Simulation summary

1. tetragonal Ca₂ZnAuN in P4/mmm: SevenNet-l3i5 (machine-learned potential) mean atomic volume 19.3 Å³/atom
2. trigonal Pb₂SnSe₂Te in P3̄m1, +4.5% (101̄0) biaxial strain: rev-vdW-DF2 mean atomic volume 33.2 Å³/atom
3. trigonal Cu₃Al₃SeS₅ in P31m: SOGGA mean atomic volume 18.6 Å³/atom
4. half-Heusler ErPtSb: PET-OMat-S (machine-learned potential) mean atomic volume 23.7 Å³/atom
5. rhombohedral MgLa₂FeSe₆ in R3̄: HSE (remark: doubtful) mean atomic volume 23.3 Å³/atom
6. tetragonal Au₂AgIn₂Sn in P4̄m2, -2.25% (001) biaxial strain: PET-OMAD-S (machine-learned potential) mean atomic volume 22.4 Å³/atom
7. orthorhombic Ta₅W₃ in Cmmm: r²SCAN mean atomic volume 17.1 Å³/atom
8. hexagonal RbScTe₂ in P6₃/mmc, +1.6% (0001) biaxial strain: r²SCAN mean atomic volume 35.0 Å³/atom
9. tetragonal Li₂InBS₄ in I4̄: HSE mean atomic volume 18.7 Å³/atom
10. cubic MgZrPdZn in F4̄3m: GGA-PBEsol mean atomic volume 16.9 Å³/atom
11. trigonal ScAgSe₂ in P3̄m1, at a pressure of 2 GPa: PET-OMAD-S (machine-learned potential) mean atomic volume 20.2 Å³/atom
12. tetragonal Ta₆WPt in I4/mmm: r2SCAN+D3(BJ)+SOC mean atomic volume 17.1 Å³/atom
13. InGa2P3 in I-4m2, -2.4% biaxial strain in the (001) plane: PBEsol+D3 mean atomic volume 21.2 Å³/atom
14. tetragonal LuMn₂Si₂ in I4/mmm: GGA-PBEsol mean atomic volume 14.6 Å³/atom
15. orthorhombic BaSr₂CaSe₄ in Cmmm, -0.75% (010) biaxial strain: GGA-PBEsol mean atomic volume 29.5 Å³/atom
16. rhombohedral TaWMoN₃ in R3: HISS+SOC mean atomic volume 10.1 Å³/atom
17. Y2IrSi2 in P4/mbm: r2SCAN-L mean atomic volume 18.9 Å³/atom
18. tetragonal SrTiN₂ in P4/nmm: PET-OMat-S (machine-learned potential) mean atomic volume 14.8 Å³/atom
19. tetragonal MgVSn in P4/nmm, at a pressure of 4 GPa: PET-MAD-S 1.6 (machine-learned potential) mean atomic volume 18.8 Å³/atom
20. monoclinic Mg₆TeS₅ in Cm: HSE06+D3(BJ) mean atomic volume 23.6 Å³/atom
21. monoclinic RbKAuAs in P2₁/m: BEEF-vdW mean atomic volume 33.7 Å³/atom
22. NiRhAl2 in Fm-3m: LDA mean atomic volume 12.3 Å³/atom
23. monoclinic AgInZrSe₃ in P2₁/m: HSE mean atomic volume 25.8 Å³/atom
24. rhombohedral Cd₃MgS₃Se in R3m: LDA mean atomic volume 24.2 Å³/atom